WRhPtNi (space group I-4m2), (100) face, 7.6 Å thick by DFT-HSE06 → density of states within about 0.2 eV of the Fermi level 0.676 states/eV per atom
Fe2Ni7 (space group P-31m), (0001) face, 18.1 Å thick by DFT-r2SCAN → density of states within about 0.2 eV of the Fermi level 0.852 states/eV per atom, spin polarisation near the Fermi level -66.98 %, largest spin moment on one atom 3.024 μB
PtPd4Bi, (010) film, about 8 Å thick (on the ordered crystal's own axes), with Au for the outermost Pd by DFT-PBEsol → density of states within about 0.2 eV of the Fermi level 0.592 states/eV per atom
Cu4Al (space group P-3m1), (10-11) face, 9.0 Å thick by HSE12s → density of states within about 0.2 eV of the Fermi level 0.270 states/eV per atom
La3In2Ge (space group P-3m1) by DFT-HSE06 → density of states within about 0.2 eV of the Fermi level 0.363 states/eV per atom
PtNi2Ga (space group I-4m2) by DFT-PBEsol → density of states within about 0.2 eV of the Fermi level 1.274 states/eV per atom, mean Fermi velocity 2.138 10⁵ m/s, shear modulus (Hill average) 67.77 GPa, Young's modulus (Hill average) 184.4 GPa, elastic constant C11 276.7 GPa, elastic constant C12 182.4 GPa
Ti3RuPd4 (space group P4/mmm), (110) surface, 11.2 Å film by DFT-PBEsol → density of states within about 0.2 eV of the Fermi level 0.753 states/eV per atom
Sc3CoCu2 (space group P4/mmm), (110) face, 8.9 Å thick by r2SCAN+rVV10 → density of states within about 0.2 eV of the Fermi level 0.733 states/eV per atom, spin polarisation near the Fermi level 2.22 %, largest spin moment on one atom 1.390 μB
MgNiIn (space group Pnma), (010) face, 6.4 Å thick by rev-vdW-DF2 (remark: doubtful) → density of states within about 0.2 eV of the Fermi level 0.713 states/eV per atom
Rh2CoCu2Al5 (space group Amm2), (010) face, 6.3 Å thick by DFT-HSE06 → density of states within about 0.2 eV of the Fermi level 0.280 states/eV per atom, spin polarisation near the Fermi level -7.95 %, largest spin moment on one atom 1.557 μB
CoPd2 (space group C2/m), (001) face, 17.8 Å thick by DFT-HSE06 → density of states within about 0.2 eV of the Fermi level 0.277 states/eV per atom, spin polarisation near the Fermi level -27.55 %, largest spin moment on one atom 2.452 μB
WMoSi2 (space group P4mm), (110) face, 13.4 Å thick by DFT-HSE06 → density of states within about 0.2 eV of the Fermi level 0.319 states/eV per atom
PdNi2B (space group Cmcm), (001) face, 6.6 Å thick by DFT-r2SCAN → density of states within about 0.2 eV of the Fermi level 0.627 states/eV per atom
V2Mo, slab cut parallel to the (110) plane, ca. 11 Å thick by DFT-HSE06 → density of states within about 0.2 eV of the Fermi level 0.751 states/eV per atom
Au6CuAl2 (space group Fmmm), (001) surface, 6.2 Å film by r2SCAN+SOC (remark: doubtful) → density of states within about 0.2 eV of the Fermi level 0.339 states/eV per atom
V4Mo5 (space group I4/mmm), (100) face, 9.1 Å thick by DFT-HSE06 → density of states within about 0.2 eV of the Fermi level 0.847 states/eV per atom